DFT results

K2PbSn2Se4 (C2/m) | DFT-PBEsol | average volume per atom 30.2 Å³ per atom
Zr12AlIn5N6 (P-62m) | PET-OMat-S (machine-learned potential) | average volume per atom 17.5 Å³ per atom
Y5Ir4In (P4/mmm) | DFT-PBEsol | average volume per atom 20.7 Å³ per atom
ordered WVS2.5Te1.5 (Pm) | SCAN+rVV10 | average volume per atom 20.7 Å³ per atom
Re2SSe3 (P-1) | HSE06+D3 | average volume per atom 20.1 Å³ per atom
Mo3WCr9 (R3m) | PET-OMat-S (machine-learned potential) | average volume per atom 13.0 Å³ per atom
ordered CsNa0.5Li0.5Te (P-4m2) | PET-OMat-S+D3(BJ) (machine-learned potential) | average volume per atom 36.6 Å³ per atom
Nb4RhPt3 (P4/mmm) | DFT-r2SCAN | average volume per atom 16.0 Å³ per atom